First-principles data

crystal & space group & system & functional & remark & result \\
\hline
Ti₄SnSiC₂ & P6̄m2 & [112̄0] axis strained uniaxially by -1% & MACE-MPA-0 (machine-learned potential) & - & strain-induced change in total energy 1.054 meV atom⁻¹; uniaxial stress (tension positive) -2.448 GPa \\
W7Co6 & R-3m & +1.2% biaxial strain in the (10-10) plane & PET-OMAD-S (machine-learned potential) & - & strain-induced change in total energy 5.673 meV atom⁻¹; average in-plane stress (σxx + σyy)/2 (tensile > 0) 5.750 GPa \\
GaS (gallium monosulfide) & R3̄m & [112̄0] axis strained uniaxially by +1.2% & DFT (LDA) & - & strain-induced change in total energy 0.899 meV atom⁻¹; uniaxial stress (tension positive) 1.191 GPa; hole effective mass (harmonic mean over directions) 0.344 m_e \\
Sn₄Ge₁₀SiC & P1 & biaxially strained by -2.25% in the (001) plane, cell otherwise fixed & PET-OMAD-S (machine-learned potential) & - & strain-induced change in total energy 11.62 meV atom⁻¹; average in-plane stress (σxx + σyy)/2 (tensile > 0) -3.682 GPa \\
In₂Al₅P₅Sb₂ & R3m & [112̄0] axis strained uniaxially by +3% & DFT-PBEsol & - & strain-induced change in total energy 6.078 meV atom⁻¹; uniaxial stress (tension positive) 2.624 GPa \\
FeCo8 & I4/mmm & -1.6% uniaxial strain along [100] & MEAM (force field) & - & strain-induced change in total energy 2.244 meV atom⁻¹; uniaxial stress (tension positive) -4.101 GPa \\
Pd₃Se₄ & C2/m & [100] axis strained uniaxially by -0.5% & PET-MAD-S 1.6 (machine-learned potential) & - & strain-induced change in total energy 0.099 meV atom⁻¹; uniaxial stress (tension positive) -0.331 GPa \\
MgSiO₃ (magnesium metasilicate) & P2₁/c & under biaxial strain of +1% in the (100) plane & DFT (r2SCAN) & - & strain-induced change in total energy 1.198 meV atom⁻¹; average in-plane stress (σxx + σyy)/2 (tensile > 0) 1.775 GPa; hole effective mass (harmonic mean over directions) 6.328 m_e \\
Li₂BaSiO₄ (barium lithium orthosilicate) & I4̄2m & under biaxial strain of -1% in the (100) plane & r²SCAN+rVV10 & - & strain-induced change in total energy 1.312 meV atom⁻¹; average in-plane stress (σxx + σyy)/2 (tensile > 0) -1.511 GPa \\
Ni₂Ag₂In₅Bi & P3m1 & under biaxial strain of -1.5% in the (0001) plane & r²SCAN+rVV10 & doubtful & strain-induced change in total energy 3.504 meV atom⁻¹ \\
VO₂ (vanadium(IV) oxide) & Cmcm & biaxially strained by +2.25% in the (001) plane, cell otherwise fixed & PET-OMat-S (machine-learned potential) & - & strain-induced change in total energy 9.645 meV atom⁻¹; average in-plane stress (σxx + σyy)/2 (tensile > 0) 5.292 GPa \\
Sc₂Te₃ (scandium sesquitelluride) & Fddd & biaxially strained by +1.5% in the (100) plane, cell otherwise fixed & MACE-MPA-0 (machine-learned potential) & - & strain-induced change in total energy 3.240 meV atom⁻¹; average in-plane stress (σxx + σyy)/2 (tensile > 0) 1.090 GPa \\
UWB₄ & Cmmm & under biaxial strain of +3% in the (001) plane & PET-OMat-S (machine-learned potential) & - & strain-induced change in total energy 22.01 meV atom⁻¹; average in-plane stress (σxx + σyy)/2 (tensile > 0) 9.761 GPa \\
FeTi₂Ga₂ & P4/mbm & under biaxial strain of -3% in the (001) plane & DFT-PBEsol & doubtful & strain-induced change in total energy 22.39 meV atom⁻¹ \\
SrNbF₆ & Fm3̄m & [110] axis strained uniaxially by -2.4% & PET-OMat-S (machine-learned potential) & - & strain-induced change in total energy 0.769 meV atom⁻¹; uniaxial stress (tension positive) -0.453 GPa \\
CaPdBN & P4/nmm & under biaxial strain of +1% in the (110) plane & hybrid DFT (HSE06) & doubtful & strain-induced change in total energy 2.079 meV atom⁻¹ \\
NaLi₂AcP₂ & P3̄m1 & [0001] axis strained uniaxially by +1.6% & PET-OMat-S (machine-learned potential) & - & strain-induced change in total energy 1.192 meV atom⁻¹; uniaxial stress (tension positive) 1.155 GPa \\
CdHg₃STe₃ & Amm2 & under biaxial strain of +2% in the (001) plane & optPBE-vdW & - & strain-induced change in total energy 2.225 meV atom⁻¹; average in-plane stress (σxx + σyy)/2 (tensile > 0) 0.522 GPa \\
TiNi₆Ga & P4/mmm & +1.8% shear deformation between [100] and [001] & PET-MAD-S 1.6 (machine-learned potential) & - & strain-induced change in total energy 1.381 meV atom⁻¹; shear stress 2.232 GPa \\
open-framework elemental silicon (Si24) & - & +3.38% shear deformation between [010] and [100] & DFT (r2SCAN) & - & strain-induced change in total energy 4.144 meV atom⁻¹; shear stress 1.813 GPa \\
Sr₂Sc₂O₅ & P4/mmm & [100] axis strained uniaxially by -1% & DFT (r2SCAN) & - & strain-induced change in total energy 0.090 meV atom⁻¹; uniaxial stress (tension positive) -0.196 GPa \\
MnFe₂Pt₂Ni₅ & P4/mmm & uniaxially strained by +1% along [100], zero transverse strain & CHGNet 0.3.0 (machine-learned potential) & - & strain-induced change in total energy 0.796 meV atom⁻¹; uniaxial stress (tension positive) 2.064 GPa \\
Ag₄Zn₂SnSiO₈ & P1 & under biaxial strain of -1.6% in the (100) plane & MACE-MPA-0 (machine-learned potential) & - & strain-induced change in total energy 2.123 meV atom⁻¹; average in-plane stress (σxx + σyy)/2 (tensile > 0) -1.439 GPa \\
IrSbP & P2₁/c & under biaxial strain of +0.8% in the (001) plane & SevenNet-0 (machine-learned potential) & - & strain-induced change in total energy 1.055 meV atom⁻¹; average in-plane stress (σxx + σyy)/2 (tensile > 0) 1.103 GPa \\
Pb₅SnS₃Te₃ & P3m1 & [0001] axis strained uniaxially by -2.4% & PET-OMAD-S (machine-learned potential) & - & strain-induced change in total energy 1.841 meV atom⁻¹; uniaxial stress (tension positive) -0.751 GPa \\
V₂FeCo₃ & C2 & under biaxial strain of +3% in the (001) plane & DFT-PBEsol & doubtful & strain-induced change in total energy 24.74 meV atom⁻¹ \\
K₃BiAs₆Se₁₂ & P3̄ & uniaxially strained by +2% along [11̄00], zero transverse strain & DFT (r2SCAN) & - & strain-induced change in total energy 1.202 meV atom⁻¹; uniaxial stress (tension positive) 0.689 GPa \\
SnSeO & P3₁ & under biaxial strain of -0.5% in the (0001) plane & MACE-MPA-0+D3(BJ) (machine-learned potential) & - & strain-induced change in total energy 0.138 meV atom⁻¹; average in-plane stress (σxx + σyy)/2 (tensile > 0) -0.181 GPa \\
ErTiSi & P4/nmm & +2.4% biaxial strain in the (110) plane, other dimensions held & MACE-MPA-0 (machine-learned potential) & - & strain-induced change in total energy 17.89 meV atom⁻¹; average in-plane stress (σxx + σyy)/2 (tensile > 0) 5.540 GPa \\
Cs₂U₂O₇ (caesium diuranate) & C2/m & under biaxial strain of +0.75% in the (001) plane & DFT (LDA) & - & strain-induced change in total energy 1.380 meV atom⁻¹; average in-plane stress (σxx + σyy)/2 (tensile > 0) 1.559 GPa \\
TiSn₃S₄Te₄ & C2 & under biaxial strain of +1.5% in the (100) plane & PET-MAD-S 1.6 (machine-learned potential) & - & strain-induced change in total energy 1.737 meV atom⁻¹; average in-plane stress (σxx + σyy)/2 (tensile > 0) 0.662 GPa \\
In2SeS & P-6m2 & +2% biaxial strain in the (0001) plane & rev-vdW-DF2 & - & strain-induced change in total energy 5.373 meV atom⁻¹; average in-plane stress (σxx + σyy)/2 (tensile > 0) 1.476 GPa \\